DFT results

InGaZnO4 (R3m) with Y on 11.1% of the Zn sites (1.4×10²¹ cm⁻³), crystal with Ga and Zn in separate layers, periodic array of neutral dopants, at the undoped r2SCAN lattice, no spin-orbit coupling by TASK on r2SCAN geometries (remark: the same calculation in HSE06 missed its lab check) -> free-carrier optical mass for light polarised along c (rigid-band host, equal electron concentration) 0.557 mₑ, optical effective mass for E ⊥ c (pure host, rigid bands, equal electron count) 0.444 mₑ
InGaZnO4 (R3m) with As on 11.1% of the Zn sites (1.4×10²¹ cm⁻³), crystal with Ga and Zn in separate layers, periodic array of neutral dopants, at the undoped r2SCAN lattice, site symmetry 1, no spin-orbit coupling by HSE06 on r2SCAN geometries (remark: this method missed its lab check; another form is close in energy, and other methods may prefer it) -> free-carrier optical mass for light polarised along c (rigid-band host, equal electron concentration) 0.534 mₑ, optical effective mass for E ⊥ c (pure host, rigid bands, equal electron count) 0.424 mₑ
P-4m2 InAlP2 with 6.8×10²⁰ Be atoms/cm³ occupying 6.25% of the Al positions, ordered alloy, periodic array of neutral dopants, at the undoped r2SCAN lattice, no spin-orbit coupling by r2SCAN meta-GGA (remark: the same calculation in HSE06 missed its lab check) -> optical (conductivity) effective mass of holes in the c direction (undoped host, RBA, same carrier density) 0.747 mₑ, optical (conductivity) effective mass of holes normal to the c axis (undoped host, RBA, same carrier density) 0.625 mₑ